DFT results

Within GGA-PBEsol, K3NbO2Se2 (Fmm2) is found to have a bulk modulus K of 15 GPa.
The (110) surface plane of LaTeO4F (C2/m) (11.8 Å thick film) was studied in GGA-PBEsol, where its surface energy equals 0.5 J/m^2.
PtAu3 intermetallic (P4/mmm) was studied in r²SCAN, where its near-Fermi-level density of states (DOS, window half-width ≈ 0.2 eV) equals 0.378 states/eV per atom and its average band velocity magnitude at E_F equals 8.671 10⁵ m/s.
tungsten manganese silicide (WMn2Si) (P4/mmm) was studied in r2SCANh, where its computed E_gap (HOMO-LUMO) equals 0.183 eV.
The (110) surface plane of Cu4Al intermetallic (I4/m) (12.2 Å thick film) was studied in HSE, where its near-Fermi-level density of states (DOS, window half-width ≈ 0.2 eV) equals 0.242 states/eV per atom.
A Ru-on-Pt substitution (Ru_Pt) in platinum boride (Pt2B) (P6_3/mmc) (1 of 16 replaced) was studied in HSE, where its near-Fermi-level density of states (DOS, window half-width ≈ 0.4 eV) equals 0.370 states/eV per atom.
Within GGA-PBEsol, the (110) surface plane of HfZrMoZn intermetallic (P4mm) (7.1 Å thick film) (remark: doubtful) is found to have a near-Fermi-level density of states (DOS, window half-width ≈ 0.2 eV) of 1.005 states/eV per atom.
A Ti-on-Zr substitution (Ti_Zr) in hafnium zirconium vanadium sulfide (Hf2Zr2VS10) (C2/m) (1 of 4 replaced) was studied in MACE-MPA-0 (machine-learned potential) (remark: doubtful: it includes the strain energy of another functional's geometry), where its substitutional energy equals 0.7 eV.
Within GGA-PBEsol, GdPdTl intermetallic (P-62m) is found to have a net magnetic moment μ of 2.4 Bohr magnetons per atom.
An Al-on-Ga substitution (Al_Ga) (5-fold site) in KGa3 intermetallic (F222) (1 of 18 replaced) was studied in GGA-PBEsol, where its substitutional energy equals 0.3 eV.
The (100) surface plane of strontium tin antimonide (Sr2SnSb2) (P4/mbm) (12.3 Å thick film) was studied in r²SCAN, where its surface energy equals 0.3 J/m^2.
A neutral Sc-on-Zn antisite (Sc_Zn) (site 4 of 4) in Mg3ScZn8 intermetallic (P3m1) (36-atom supercell, referenced to the pure elements) was studied in LDA (remark: doubtful: it includes the strain energy of another functional's geometry), where its E_f equals 0.2 eV.
Within SevenNet-l3i5 (machine-learned potential), BiAsTe3 (P21/m) is found to have a bulk modulus K of 19 GPa.
The (110) surface plane of PuIn intermetallic (P4/mmm) (11.0 Å thick film) was studied in PBEsol+SOC (remark: doubtful: the cells may be in different spin or electronic states, so their differences needn't come from the stated change), where its surface energy equals 1.1 J/m^2.
A Mo-on-Hf substitution (Mo_Hf) in hafnium tantalum nitride (HfTa2N) (P4/nmm) (1 of 8 replaced) was studied in BEEF-vdW (remark: doubtful: it includes the strain energy of another functional's geometry), where its substitutional energy equals 2.4 eV.
Within HISS, the (10-10) surface plane of BaMnP2Se8 (P-3) (10.5 Å thick film) is found to have an electron affinity of 5.8 eV.